Simulation summary

Task: estimate the r2SCAN+rVV10 result for the reaction H2O(g) → OH* + H* (dissociative adsorption; OH goes to the Si atom and H to the Ge atom) at the two atoms of one dimer (bare Si and bare Ge) on otherwise H-covered Si(001)-2×1 (2.36 nm² cell).
Answer: TS distance between the O and Si atoms that become bonded 1.82 Å, TS distance between the H and Ge atoms that become bonded 1.89 Å, TS bond length of the O–H bond that is cleaved 1.25 Å and lower bound on the size of the imaginary frequency along the reaction coordinate at the TS 1240 1/cm

Task: estimate the r2SCAN+rVV10 result for the ligand transfer F* + Hhfac → hfac* + HF, which hands hfac to a top Si atom (originally bonded to 3 O and 1 F) on α-cristobalite SiO2(101) at a surface fluorine density of 4.9 nm⁻² (cell area 1.63 nm²).
Answer: oxygen-silicon distance in the transition-state geometry, for the bond that forms 1.72 Å, hydrogen-fluorine distance in the transition-state geometry, for the bond that forms 1.12 Å, H-O separation at the saddle point (bond broken in the reaction) 1.21 Å, F-Si separation at the saddle point (bond broken in the reaction) 2.00 Å and lower bound on the barrier's imaginary frequency along the reaction coordinate at the transition state 162 1/cm

Task: estimate the r2SCAN+rVV10 result for the reaction W(CO)6 → WC6O6* (in which the surface's Si-N bond parts) on amorphous Si3N4 with 4.3 NH2 and 4.3 NH per nm² (1.16 nm² cell) (remark: one patch of a glass that a learned potential made; the slab has a lower form).
Answer: O–Si separation at the saddle point for the bond that forms 2.33 Å, C–N separation at the saddle point for the bond that forms 1.51 Å, d_TS(Si–N) of the bond cleaved in the reaction 1.91 Å and lower bound for the imaginary normal-mode frequency of the first-order saddle point 163 1/cm

Task: estimate the r2SCAN+rVV10 result for the reaction H2O(g) → OH* + H* (dissociative adsorption) at two neighbouring rebonded atoms at a step's foot (bare Si and bare Si) on clean, stepped (001) surface of silicon (2×1, SB steps, rebonded edge) (surface supercell of 4.73 nm²) (remark: the steps were kept buckled, though a level form with spins is lower in some methods).
Answer: TS distance between the O and Si atoms that become bonded 1.82 Å, TS distance between the H and Si atoms that become bonded 1.94 Å, TS bond length of the O–H bond that is cleaved 1.20 Å and lower bound on the size of the imaginary frequency along the reaction coordinate at the TS 1036 1/cm